Experimentally, SiC (phase not stated) has an electron mass of 0.6 m_e. Within DFT-PBEsol, 14H-silicon carbide (space group P3m1) is found to have a mean electron effective mass of 0.46 electron masses. CaZn3O4 (space group I-42m) (under uniaxial strain of +0.5% in the [100] direction) was studied in DFT-PBEsol, where its mean electron effective mass equals 0.26 electron masses. cesium hexachlorotitanate (space group Fm-3m) was studied in TPSS, where its mean electron effective mass equals 3.09 electron masses. Rb2Mg8YLuSb8 (space group C2/m) was studied in TPSS, where its mean electron effective mass equals 0.28 electron masses. ordered Na0.5Li0.5NbO3 (space group R3) ((11-20) biaxial strain, ε_∥ = +1.6%, ε_⊥ = 0) was studied in revPBE, where its mean electron effective mass equals 1.23 electron masses. Within DFT-r2SCAN, PbCdSSe (space group P3m1) (under uniaxial strain of +1% in the [11-20] direction) (remark: doubtful) is found to have a mean electron effective mass of 0.28 electron masses. Within DFT-r2SCAN, strontium aluminum niobate (space group P4/mmm) (remark: doubtful) is found to have a mean electron effective mass of 0.43 electron masses. Pb3ZrTi2O9 (space group P4mm) (+1.5% biaxial strain in the (001) plane) was studied in DFT-PBE, where its mean electron effective mass equals 0.93 electron masses. Bi2ZrWO8 (space group C2) ((010) plane strained biaxially by +2.4%) was studied in DFT-PBEsol (remark: doubtful), where its mean electron effective mass equals 0.80 electron masses. Within PBE+D3, BeS2 (space group Cccm) is found to have a mean electron effective mass of 0.28 electron masses. Li2AgCl3 (space group Immm) ((100) biaxial strain, ε_∥ = +2.4%, ε_⊥ = 0) was studied in r²SCAN+D3(BJ), where its mean electron effective mass equals 0.46 electron masses. ScGaO3 (space group C2/m) (-2% uniaxial strain along [100]) was studied in DFT-PBEsol, where its mean electron effective mass equals 0.43 electron masses. HfCl4 (space group P2/c) was studied in PBE+D3(BJ), where its mean electron effective mass equals 2.61 electron masses. InGaAlP3 (space group P3m1) was studied in DFT-r2SCAN, where its mean electron effective mass equals 0.14 electron masses. ordered LaTa0.5Nb0.5O4 (space group P2) was studied in vdW-DF2, where its mean electron effective mass equals 2.32 electron masses. Within WC, ordered Mg2Ge0.5Si0.5O4 (space group P3m1) (under uniaxial strain of +0.8% in the [0001] direction) is found to have a mean electron effective mass of 0.41 electron masses.